Calculated properties

Crystal & Symmetry & System & Functional & Remark & Result \\
\hline
TlMnF3 & Pm-3m & +2% uniaxial strain along [001], other dimensions held & LDA+U & doubtful & hole effective mass mh* harmonically averaged over directions 3.287 m0 \\
CoAlSn & I4mm & - & LDA+SOC & - & density of electronic states g(E) within roughly 0.2 eV on either side of the Fermi level 0.467 states/eV per atom \\
C4H5N3Se & P-1, no. 2 & - & SOGGA11 & doubtful: it includes the strain energy of another functional's geometry & formation energy from the elements 0.14 eV/atom \\
Zn2AlNS2 & Cmc21 & - & PBEsol & - & volume 16.0 Å³ per atom \\
ordered ScNi2Si0.5Ge0.5C & Amm2, no. 38 & - & PET-OMat-S (machine-learned potential) & - & volume 12.6 Å³ per atom \\
CdZnS2 & P-4m2 & +0.8% biaxial strain in the (110) plane & PBEsol & - & lowest optical phonon frequency at Γ (imaginary shown as negative) 44.30 cm^-1; mean high-frequency relative permittivity 6.296; static refractive index n(0) averaged over directions 2.509 \\
Sc2BiSbO8 & Cmmm, no. 65 & - & r2SCAN+rVV10 & - & electron effective mass m* 0.31 m0 \\
Pb4SnS5 & R-3m, no. 166 & - & r2SCAN & - & lattice constant a 4.202 Å; c 51.47 Å; ρ 7.011 g/cm3; average nearest-neighbour interatomic distance 2.964 Å; minimum first-shell distance around Pb 2.981 Å; maximum distance from Pb to its first-shell neighbors 2.989 Å \\
V3Fe4 & I4/mmm, no. 139 & - & mBEEF & doubtful & magnetic moment 0.88 μB per atom \\
NaAgI6 & P-1, no. 2 & - & GLLB-SC & doubtful & hole effective mass mh* harmonically averaged over directions 0.963 m0 \\
Ti2ZrSe5Te & P3m1, no. 156 & under biaxial strain of +3% in the (0001) plane, other dimensions fixed & rev-vdW-DF2 & - & energy relative to the unstrained structure 14.06 meV atom⁻¹; direction-averaged in-plane stress σip (positive for tension) 3.188 GPa \\
IrCo2PdGa4 & C2, no. 5 & - & r2SCAN & - & ρ 10.93 g/cm3; average nearest-neighbour interatomic distance 2.559 Å; lattice constant a 7.300 Å; b 12.63 Å; c 7.296 Å; β angle of the conventional unit cell 109.6 ° \\